First-principles data

Crystal & Space group & Case & Functional & Remark & Result \\
\hline
Si:Bi (Fd-3m, 3.12 at.% substitutional, N_Bi = 1.5×10²¹ cm⁻³) & - & non-SOC calculation, ordered array of neutral impurities, host at its undoped r2SCAN lattice constants & LAK on r²SCAN geometries & not checked against measurements & shift of the valence band edge on doping (aligned at the host's cores) -0.034 eV; spectral weight kept by the valence band edge 97 %; share of the valence band edge on Bi 7.0 %; shift of the conduction band edge on doping (aligned at the host's cores) -0.177 eV; spectral weight kept by the conduction band edge 82 %; share of the conduction band edge on Bi 11 % \\
4H-SiC & P63mc & Ti_i defect, spin magnetic moments of 2 and 3 μB in charge states +2 and +1, respectively & HISS & this method missed its lab check & transition level above valence band (+2/+1) 2.29 eV; transition level below conduction band (+2/+1) 1.39 eV \\
bare β-Si3N4(0001) & - & C atom (in CH3O; bonded to 3 H and O) of reacted MeOH (split into CH3O (on Si) and H (on N)), coverage 0.67 per nm² & PBEsol ΔSCF on r²SCAN+rVV10 geometries & its lab check passed, but had no case like this; the surface is metastable, as it has a lower form; other products may be lower & core-level C 1s binding energy (from the vacuum level of the adsorbate-free surface, calibrated to one measured line) 291.34 eV \\
amorphous InGaZnO4 of low density (5.24 g/cm³) & - & In atom (bonded to 5 O; 3.97 Å from the defect) at interstitial H (charge -1; as a hydroxyl; nearest metals Ga at 2.5 Å, In at 2.6 Å, In at 2.9 Å, Ga at 2.9 Å and In at 3.0 Å) & LAK on r²SCAN geometries & such values missed their lab check, which had only other elements; a learned potential made the glass; metals trap two of the electrons, and in HSE06 such forms are almost never as stable as charge +1; includes a lasting rearrangement of the glass & quadrupole coupling C_Q of ¹¹⁵In 157 MHz \\
clean TiN(100) surface & - & reaction Mo(PhEt)2 → C16H19Mo* + H* (by C-H scission, on the surface's metal atoms; Mo(PhEt)2 = bis(ethylbenzene)molybdenum), 10 Pa gas pressure, 1.16 nm² cell & transition-state theory on r²SCAN+rVV10 & this method missed its lab check on sticking probabilities; a structure isn't fully relaxed; assumes that the H is carried off; crowded by its periodic images & log10 of the net rate per site in s⁻¹, ignoring competing reactions (150 °C) -0.3; log10 of the net rate per site in s⁻¹, ignoring competing reactions (250 °C) -0.3; log10 of the net rate per site in s⁻¹, ignoring competing reactions (350 °C) -0.5; log10 of the net rate per site in s⁻¹, ignoring competing reactions (450 °C) -0.6 \\
interstitial F at the coincidence interface of tetragonal MoSi2(110) with Si-terminated 3C-SiC(111) & - & most stable interstitial site, one solute atom per 0.71 nm², matched at 4:9 surface cells, rotated by 0.1°, SiC strained by -2% and -2.3% & r2SCAN & not checked against measurements; an idealized interface, with no sites tried inside the SiC & segregation energy from an interstitial site in bulk MoSi2 (negative if bound) -4.80 eV \\
AlF2I(ads) → AlF2(ads) + I(ads) on Al-terminated γ-TiAl(110) & - & - & harmonic transition-state theory on optB88-vdW//rev-vdW-DF2 & the same calculation in rev-vdW-DF2 missed its lab check on barriers & log10 of the forward rate constant in s⁻¹ (200 °C) 10.0; log10 of the forward rate constant in s⁻¹ (300 °C) 10.5; log10 of the forward rate constant in s⁻¹ (400 °C) 10.8; log10 of the backward rate constant in s⁻¹ (300 °C, per site at unit coverages) 12.2; log10 of the reaction probability per collision from the gas (300 °C) 0.0 \\
As2Se3 & C2/m & Br_Se defect, 4i Wyckoff site, 3 As neighbours, mean distance 2.62 Å & r²SCAN+rVV10 with HSE06 band edges & this method missed its lab check & highest stable charge 1 e; lowest stable charge -1 e \\
RuH(CO) + H⁺ + 2e⁻ channel in the electron ionization of gas-phase RuH2(CO) & - & - & ωB97M-V//ωB97X-D3(BJ) & not checked against measurements & thermochemical threshold energy at 0 K 16.30 eV \\
α-Al2O3 & - & Se_O defect, spin magnetic moments of 1 and 0 μB in charge states +1 and 0, respectively & r2SCAN & one charge is never the lowest (negative U) & mass-weighted displacement ΔQ between the charge states (+1/0) 1.29 amu^½ Å; largest displacement of an atom between the charge states (+1/0) 0.13 Å \\
amorphous phase of HfO2 & - & one Kr atom, lowest-energy site in one cell, centered 2.45 Å from the nearest atom of the pristine glass, shortest contact Kr–O 2.68 Å & r²SCAN+rVV10 & not checked against measurements; a learned potential made the glass & solution energy (from the free gas, negative if bound) 1.28 eV; zero-point correction to the solution energy 0.03 eV \\
β-Ga2O3 & C2/m & vacancy of Ga next to a vacancy of O, in its lowest form at each charge & DD-r²SCAN & not checked against measurements & relaxation volume (charge -1, Fermi level at the valence band top) -1.4 Å³; relaxation volume (charge -1, Fermi level at the conduction band bottom) -8.6 Å³; slope of the formation energy with tensile biaxial strain in the (001) plane (charge -1, Fermi level at the valence band top) 148 meV/%; slope of the formation energy with tensile strain under uniaxial stress along [100] (charge -1, Fermi level at the valence band top) -37 meV/% \\
amorphous SiO2 with 4.1 OH/nm² & - & reaction [C2H2N3]* + HfCp(NMe2)3 → NMe2* + [C2H2N3]Hf(C5H5)(NMe2)2 (HfCp(NMe2)3 = (cyclopentadienyl)tris(dimethylamido)hafnium) at a full inhibitor layer of 1,2,4-triazole (bound by triazole + OH* → C2H2N3* + H2O; 3.4 per nm²), 10 Pa gas pressure, 1.45 nm² cell & transition-state theory on ωB97M-V//r²SCAN+rVV10 & not checked against measurements; a higher saddle may lie on the way; an unconfirmed saddle; one patch of a glass that a learned potential made; the by-product is still bonded; the slab has a lower form; with estimated vibrations & log10 of the reverse rate constant in s⁻¹ (250 °C) 7.1 \\
the gas-phase dissociation AlCl2(NC4H8) → AlCl2 + NC4H8 & - & ligand: pyrrolidino & PBE0-D3(BJ)//ωB97X-D3(BJ) & not checked against measurements & bond dissociation energy at 0 K 3.72 eV \\
clean AlN(0001)-2×2 with Al adatoms & - & reaction GeH4(g) → GeH3* + H* (dissociative adsorption; GeH3 goes to the Al rest atom and H to the Al adatom) at an adatom and the nearest rest atom (bare Al and bare Al), 1.00 nm² cell & HSE06-D3(BJ)//r²SCAN+rVV10 & not checked against measurements; one fragment hasn't reached its own site; other bonds change too; the product isn't quite the equation's & reaction energy (from the separated reactants to the product) -1.89 eV \\
outward H diffusion at RhAl(110) (Al/Rh termination) & - & the most weakly bound atom of an adsorbed layer of 10.6 H atoms/nm² (8 per cell), with the others left on the surface, from its most stable site up to 2.15 Å deep to that on the surface, no tunneling & r²SCAN+rVV10 + harmonic transition-state theory on rescaled rev-vdW-DF2 geometries and vibrations & not checked against measurements; rough, as the saddle is mainly a motion of other atoms & log10 of the rate constant in s⁻¹ (200 °C) 13.0; log10 of the rate constant in s⁻¹ (300 °C) 13.1; log10 of the rate constant in s⁻¹ (400 °C) 13.1 \\